Simulation summary

Crystal & Functional & Remark & log10 of an upper bound on the high-pressure rate constant in s⁻¹ at 200 °C & log10 of an upper bound on the high-pressure rate constant in s⁻¹ at 300 °C & log10 of an upper bound on the high-pressure rate constant in s⁻¹ at 400 °C \\
\hline
gas-phase reaction NbF4(NiPr2) → NbF4 + NiPr2 & a collision-limit estimate on ωB97M(2)//PBE0-D3(BJ) & not checked against measurements & -14.3 & -8.3 & -4.1 \\
gas-phase reaction InHEt2 → InHEt + Et & a collision-limit estimate on CCSD(T)//PBE0-D3(BJ) & not checked against measurements & -7.4 & -2.6 & 0.7 \\
gas-phase reaction SnCl2(PMe3) → SnCl2 + PMe3 & a collision-limit estimate on r2SCAN-D4//PBE0-D3(BJ) & not checked against measurements & 5.6 & 7.8 & 9.3 \\
gas-phase reaction AlMe2(SiH3) → AlMe(SiH3) + Me & a collision-limit estimate on PBE0-D3(BJ) & not checked against measurements & -17.8 & -11.6 & -7.2 \\